Calculated properties

TaGeAs [P4/nmm]
functional: LDA
shear modulus: 105 GPa
Young's modulus: 262 GPa

Ru<sub>3</sub>GaGeAs [Amm2]
functional: r2SCAN
shear modulus: 85 GPa
Young's modulus: 227 GPa

CuZn2Ta2N5 [Cmc21]
functional: r2SCAN
shear modulus: 52 GPa
Young's modulus: 140 GPa

Ba2CrS4 [P21/m]
functional: r2SCAN
shear modulus: 17 GPa
Young's modulus: 42 GPa

Cu11ZnGa4 [Cmm2]
functional: r2SCAN
shear modulus: 49 GPa
Young's modulus: 131 GPa

Ra<sub>3</sub>(AsO<sub>4</sub>)<sub>2</sub> [P-3]
functional: r2SCAN
shear modulus: 13 GPa
Young's modulus: 37 GPa

KTaSe<sub>2</sub> [P6<sub>3</sub>/mmc]
functional: r2SCAN+rVV10
shear modulus: 43 GPa
Young's modulus: 107 GPa

MgCdAs<sub>4</sub> [Pc]
functional: r2SCAN
shear modulus: 21 GPa
Young's modulus: 55 GPa

Ba<sub>7</sub>LaZn<sub>4</sub>W<sub>4</sub>O<sub>24</sub> [P-43m]
functional: r2SCAN
shear modulus: 61 GPa
Young's modulus: 159 GPa

Lu2S3 [C2/m]
functional: r2SCAN+D4
shear modulus: 21 GPa
Young's modulus: 53 GPa

Li<sub>2</sub>MoO<sub>4</sub> [Fd-3m]
functional: r2SCAN
shear modulus: 40 GPa
Young's modulus: 101 GPa

B-V2O5 [C2/c]
functional: r2SCAN+rVV10
shear modulus: 71 GPa
Young's modulus: 182 GPa